First-principles data

- monoclinic zirconium(IV) oxide, substitutional Sc on the Zr site (Sc_Zr), spin state with total moment 1 μB for defect charge 0 and 0 μB for defect charge -1: HISS (remark: the same atoms are lower as another defect; such values missed their lab check) photon energy of vertical emission on electron capture at charge 0, if radiative 3.49 eV
- carbon in Fd-3m, #227, substitutional Au dopant (Au_C), spin state with total moment 2 μB for defect charge +1 and 3 μB for defect charge 0: DD-r2SCAN (remark: the spin is unsure; such values missed their lab check) photon energy of vertical emission on electron capture at charge +1, if radiative 3.64 eV, vertical absorption energy for exciting an electron from the defect at charge 0 to the conduction band 3.98 eV, vertical PL energy, valence band hole captured by the defect at q = 0 1.61 eV, vertical optical transition energy for hole ionization at q = +1 1.95 eV
- c-diindium trioxide, Mg-vacancy pair (Mg_In–V_O), at the In site with 6 O neighbors (average distance 2.19 Å), spin moment 1 μB in the +2 charge state and 0 μB in the +1 charge state, with the +1 charge state in a metastable structure: DD-r2SCAN (remark: such values missed their lab check) photon energy of vertical emission on electron capture at charge +2, if radiative 1.35 eV
- wurtzite aluminium nitride, Ti-H pair (Ti_Al–H_i), total magnetization (μB): 1 for q = +1, 0 for q = 0, metastable minimum for q = 0: HISS (remark: one charge is never the lowest (negative U); a lower electronic state was found; such values missed their lab check) photon energy of vertical emission on electron capture at charge +1, if radiative 0.49 eV, vertical absorption energy for exciting an electron from the defect at charge 0 to the conduction band 2.12 eV, vertical PL energy, valence band hole captured by the defect at q = 0 4.50 eV, vertical optical transition energy for hole ionization at q = +1 6.12 eV
- 4H-SiC in P63mc, O on C's site next to a vacancy of C, on the hexagonal site of C and the quasi-cubic site of C, net spin 0 μB at charge +2 and 1 μB at charge +1: HSE06 (remark: such energies were too low in their lab check) photon energy of vertical emission on electron capture at charge +2, if radiative 1.27 eV, vertical absorption energy for exciting an electron from the defect at charge +1 to the conduction band 2.40 eV, vertical PL energy, valence band hole captured by the defect at q = +1 0.74 eV, vertical optical transition energy for hole ionization at q = +2 1.88 eV
- beta-trisilicon tetranitride, Al-Si pair (Al_Si–Si_N), at the N site with 3 Si neighbors (average distance 1.73 Å), spin moment 1 μB in the +3 charge state and 0 μB in the +2 charge state, with the +2 charge state in a metastable structure: HISS (remark: one charge is never the lowest (negative U); such values missed their lab check) photon energy of vertical emission on electron capture at charge +3, if radiative 4.12 eV, vertical optical transition energy for hole ionization at q = +3 2.51 eV
- rutile tin(IV) oxide, substitutional Os on the Sn site (Os_Sn), total magnetization (μB): 0 for q = +2, 1 for q = +1, metastable minimum for q = +1: HSE06 (remark: a lower electronic state was found; such energies were too low in their lab check) photon energy of vertical emission on electron capture at charge +2, if radiative 0.92 eV, vertical absorption energy for exciting an electron from the defect at charge +1 to the conduction band 2.47 eV, vertical PL energy, valence band hole captured by the defect at q = +1 0.39 eV, vertical optical transition energy for hole ionization at q = +2 1.95 eV
- rutile titanium(IV) oxide, substitutional Hg on the Ti site (Hg_Ti), total magnetization (μB): 0 for q = 0, 1 for q = -1, metastable minimum for q = -1: DD-r2SCAN (remark: one charge is never the lowest (negative U); depends on the cell's size; the host also self-traps holes; such values missed their lab check) vertical PL energy, valence band hole captured by the defect at q = -1 2.35 eV
- C-type yttrium sesquioxide, substitutional Ge on the Y site (Ge_Y), at the Y site with 6 O neighbors (average distance 2.28 Å), spin moment 0 μB in the -1 charge state and 1 μB in the -2 charge state, with the -1 charge state in a metastable structure: DD-r2SCAN (remark: the host also self-traps holes; such values missed their lab check) vertical PL energy, valence band hole captured by the defect at q = -2 4.03 eV
- monoclinic hafnium(IV) oxide in P21/c, #14, Mg-vacancy pair (Mg_Hf–V_O), at the O site with 4 Hf neighbors (average distance 2.20 Å), spin moment 1 μB in the -1 charge state and 0 μB in the -2 charge state, with the -1 charge state in a metastable structure: DD-r2SCAN (remark: the host also self-traps holes; such values missed their lab check) vertical PL energy, valence band hole captured by the defect at q = -2 3.80 eV, vertical optical transition energy for hole ionization at q = -1 5.85 eV
- zinc blende ZnSe in F-43m, #216, substitutional Cr on the Zn site (Cr_Zn), spin state with total moment 3 μB for defect charge +1 and 4 μB for defect charge 0: HISS (remark: such values missed their lab check) photon energy of vertical emission on electron capture at charge +1, if radiative 2.13 eV, vertical optical transition energy for hole ionization at q = +1 0.73 eV
- hafnium zirconate in Pc, #7, substitutional Cr on the Hf site (Cr_Hf), spin state with total moment 2 μB for defect charge 0 and 3 μB for defect charge -1: r2SCAN (remark: the host also self-traps holes; such energies were too low in their lab check) vertical PL energy, valence band hole captured by the defect at q = -1 0.32 eV, vertical optical transition energy for hole ionization at q = 0 2.50 eV
- BN in F-43m, interstitial B, net spin 1 μB at charge 0 and 0 μB at charge -1: DD-r2SCAN (remark: such values missed their lab check) photon energy of vertical emission on electron capture at charge 0, if radiative 1.24 eV, vertical absorption energy for exciting an electron from the defect at charge -1 to the conduction band 2.31 eV, vertical PL energy, valence band hole captured by the defect at q = -1 4.37 eV, vertical optical transition energy for hole ionization at q = 0 5.44 eV
- hexagonal gallium mononitride, Mn-vacancy pair (Mn_Ga–V_N), spin state with total moment 4 μB for defect charge +3 and 3 μB for defect charge +2: r2SCAN (remark: the spin is unsure; one charge would lose its carrier to a band; such energies were too low in their lab check) photon energy of vertical emission on electron capture at charge +3, if radiative 1.89 eV, vertical optical transition energy for hole ionization at q = +3 0.48 eV
- diamond cubic elemental silicon, Bi-Si pair (Bi_Si–Si_i), spin state with total moment 0 μB for defect charge +3 and 1 μB for defect charge +2: HSE06 (remark: one charge is never the lowest (negative U); the pair isn't bound at some charges; such energies were too low in their lab check) photon energy of vertical emission on electron capture at charge +3, if radiative 0.64 eV, vertical absorption energy for exciting an electron from the defect at charge +2 to the conduction band 1.13 eV, vertical optical transition energy for hole ionization at q = +3 0.50 eV
- α-Al₂O₃, Bi replacing Al, net spin 0 μB at charge +2 and 1 μB at charge +1: r2SCAN (remark: such energies were too low in their lab check) photon energy of vertical emission on electron capture at charge +2, if radiative 4.04 eV, vertical absorption energy for exciting an electron from the defect at charge +1 to the conduction band 6.68 eV, vertical PL energy, valence band hole captured by the defect at q = +1 0.47 eV, vertical optical transition energy for hole ionization at q = +2 3.11 eV
- hafnon (hafnium(IV) silicate), substitutional Fe on the Hf site (Fe_Hf), spin state with total moment 5 μB for defect charge -1 and 4 μB for defect charge -2: r2SCAN (remark: such energies were too low in their lab check) photon energy of vertical emission on electron capture at charge -1, if radiative 1.57 eV, vertical absorption energy for exciting an electron from the defect at charge -2 to the conduction band 3.19 eV, vertical PL energy, valence band hole captured by the defect at q = -2 2.80 eV, vertical optical transition energy for hole ionization at q = -1 4.42 eV
- rhombohedral lanthanum aluminium oxide, substitutional Fe on the Al site (Fe_Al), spin state with total moment 5 μB for defect charge 0 and 4 μB for defect charge -1: DD-r2SCAN (remark: such values missed their lab check) photon energy of vertical emission on electron capture at charge 0, if radiative 0.90 eV, vertical absorption energy for exciting an electron from the defect at charge -1 to the conduction band 3.00 eV, vertical PL energy, valence band hole captured by the defect at q = -1 3.25 eV, vertical optical transition energy for hole ionization at q = 0 5.35 eV
- zircon (ZrSiO4), substitutional Y on the Zr site (Y_Zr), spin state with total moment 2 μB for defect charge +1 and 1 μB for defect charge 0: HSE06 (remark: such energies were too low in their lab check) photon energy of vertical emission on electron capture at charge +1, if radiative 5.10 eV, vertical optical transition energy for hole ionization at q = +1 1.36 eV
- A-lanthanum sesquioxide, substitutional C on the O site (C_O), total magnetization (μB): 0 for q = +4, 1 for q = +3, metastable minimum for q = +3: DD-r2SCAN (remark: it has rearranged away from the named sites; one charge is never the lowest (negative U); such values missed their lab check) photon energy of vertical emission on electron capture at charge +4, if radiative 1.05 eV, vertical absorption energy for exciting an electron from the defect at charge +3 to the conduction band 3.93 eV
- B1 magnesium monoxide, substitutional Co on the Mg site (Co_Mg), spin state with total moment 3 μB for defect charge 0 and 2 μB for defect charge -1: DD-r2SCAN (remark: such values missed their lab check) photon energy of vertical emission on electron capture at charge 0, if radiative 0.85 eV, vertical absorption energy for exciting an electron from the defect at charge -1 to the conduction band 3.41 eV, vertical PL energy, valence band hole captured by the defect at q = -1 5.22 eV, vertical optical transition energy for hole ionization at q = 0 7.77 eV
- zinc blende indium monophosphide, substitutional Cr on the In site (Cr_In), spin state with total moment 2 μB for defect charge +1 and 3 μB for defect charge 0: HISS (remark: may be a broken-symmetry spin state; such values missed their lab check) photon energy of vertical emission on electron capture at charge +1, if radiative 1.42 eV, vertical optical transition energy for hole ionization at q = +1 0.31 eV
- indium gallium zinc oxide in P2/m, #10, Sn-W pair (Sn_In–W_In), ordered cation arrangement, In site with 6 O at 2.19 Å average plus In site with 6 O at 2.19 Å average, magnetization 1 μB in charge state +3, 2 μB in charge state +2, metastable geometry in charge state +3: HISS (remark: the pair isn't bound at some charges; such values missed their lab check) photon energy of vertical emission on electron capture at charge +3, if radiative 0.24 eV, vertical absorption energy for exciting an electron from the defect at charge +2 to the conduction band 2.52 eV, vertical PL energy, valence band hole captured by the defect at q = +2 1.53 eV, vertical optical transition energy for hole ionization at q = +3 3.80 eV
- alpha-quartz silicon(IV) oxide in P3221, #154, B at an interstitial site (B_i), total magnetization (μB): 1 for q = 0, 0 for q = -1, metastable minimum for q = -1: DD-r2SCAN (remark: one charge is never the lowest (negative U); a lower electronic state was found; such values missed their lab check) photon energy of vertical emission on electron capture at charge 0, if radiative 0.35 eV, vertical absorption energy for exciting an electron from the defect at charge -1 to the conduction band 5.33 eV, vertical PL energy, valence band hole captured by the defect at q = -1 5.25 eV, vertical optical transition energy for hole ionization at q = 0 10.24 eV